transition-state theory on r²SCAN+rVV10 run on Si(100)-(2×1):F with one F on each dimer atom, etch step F2(g) → F (on a further Si) + F (on its neighbour Si and a further Si), with the surface's Si-Si parted (the first reaction of F2 near the Ge-Si back bond of (*Si)2GeF2; once the site has reacted with 1 F2; Ge in place of the reacting Si atom), 1.18 nm² slab cell (remark: this method missed its lab check on barriers; another bond may react more easily; the saddle may be that of another motion) finished: log10 of the rate of passing over the activation barrier in s⁻¹ per available site, gas reactant at 1 Torr, 250 °C = 4.6, log10 of the rate of passing over the activation barrier in s⁻¹ per available site, gas reactant at 1 Torr, 600 °C = 4.3
transition-state theory on rev-vdW-DF2//r²SCAN+rVV10 run on low-cristobalite SiO₂(101) carrying 4.9 single silanol (≡Si–OH) sites per nm², etch step (*O)Si(CH3)3 + H2O(g) → *OH + Si(CH3)3(OH)(g) (H2O breaking the last Si-O back bond), A_cell = 1.63 nm² (remark: r2SCAN+rVV10 missed its lab check on barriers) finished: log₁₀[r(1 Torr, 25 °C)/s⁻¹] for reaction from the gas phase (r per free site) = -16.5, log₁₀[r(1 Torr, 250 °C)/s⁻¹] for reaction from the gas phase (r per free site) = -9.0, log₁₀[r(1 Torr, 600 °C)/s⁻¹] for reaction from the gas phase (r per free site) = -4.9, log₁₀[k(25 °C)/s⁻¹] for reaction from the adsorbed complex = -14.0, log₁₀[k(250 °C)/s⁻¹] for reaction from the adsorbed complex = -2.8, log₁₀[k(600 °C)/s⁻¹] for reaction from the adsorbed complex = 3.2
transition-state theory on RPBE//r²SCAN+rVV10 run on Si0.5Ge0.5(100)-(2×1), with one H on each dimer atom, etch step (*Ge)GeF3 + HF(g) → *GeH + GeF4(g) (HF breaking the last Ge-Ge back bond; once the site has reacted with 2 HF), 1.22 nm² cell (remark: r2SCAN+rVV10 missed its lab check on barriers; a lower path may exist; one random arrangement of the alloy) finished: log10 of the rate of passing over the activation barrier in s⁻¹ per available site, gas reactant at 1 Torr, 25 °C = -31.6, log10 of the rate of passing over the activation barrier in s⁻¹ per available site, gas reactant at 1 Torr, 250 °C = -16.9, log10 of the rate of passing over the activation barrier in s⁻¹ per available site, gas reactant at 1 Torr, 600 °C = -9.0